Compound & Case & Functional & Remark & Result \\
\hline
clean Pt(111) & one impact of a neutral 6.8 eV Xe atom, projectile launched 30° from the normal, aimed to miss one top-layer platinum atom by 0.97 Å and another by 1.60 Å, 0 K substrate, depths taken from the highest host atom, negative above it & r2SCAN molecular dynamics & one trajectory, not a mean & E$_{kin}$ of the slab at 129.1 fs 1.92 eV; E$_{kin}$ of the slab at 165.1 fs 1.93 eV; E$_{kin}$ of the slab at 195.1 fs 1.38 eV; E$_{kin}$ of the slab at 225.1 fs 1.62 eV; E$_{kin}$ of the slab at 285.1 fs 1.77 eV; E$_{kin}$ of the slab at 315.1 fs 1.92 eV \\
clean W(100) & one impact of a neutral 25 eV He atom, normal incidence, impact parameters 0.77 Å to top-layer W and 1.23 Å to W at depth 1.5 Å, slab at 0 K, depth measured from the topmost host atom, positive inward & r2SCAN molecular dynamics & one trajectory, not a mean & E$_{kin}$ of the slab at 37.8 fs 2.77 eV; E$_{kin}$ of the slab at 79.7 fs 1.31 eV \\
Br-terminated Si(100)-(2×1) (one Br per dimer atom) & one impact of a neutral 35 eV Ar atom, incident along the normal, aimed at a point 0.1 Å from the highest Si atom, on a line that passes 0.77 Å from Br 2.1 Å above the top and 0.10 Å from Si at the top, slab at 0 K, depths below the host's highest atom, negative above it & r2SCAN molecular dynamics & one trajectory, not a mean & E$_{kin}$ of the slab at 32.4 fs 17.56 eV; E$_{kin}$ of the slab at 41 fs 19.28 eV; E$_{kin}$ of the slab at 69.5 fs 25.65 eV; E$_{kin}$ of the slab at 82.8 fs 21.60 eV; E$_{kin}$ of the slab at 95.6 fs 18.31 eV; E$_{kin}$ of the slab at 122.6 fs 16.29 eV \\